Computed values

| compound | symmetry | functional | shear modulus (Hill average) [GPa] | Young's modulus (Hill average) [GPa] | Poisson's ratio (Hill average) | Vickers hardness (empirical estimate) [GPa] | longitudinal speed of sound in a polycrystal [km/s] | transverse speed of sound in a polycrystal [km/s] |
|---|---|---|---|---|---|---|---|---|
| GaIn5P4Sb2 | Pm | PET-OMAD-S (machine-learned potential) | 25.52 | 66.52 | 0.303 | 3.854 | 4.197 | 2.230 |